crystal  case  functional  remark  migration barrier over 10 Å from the lowest-energy site [eV]
an extra Mg atom in amorphous Ta2O5  charge +2, mean over cells  r²SCAN  not checked against measurements; a learned potential made the glass  1.73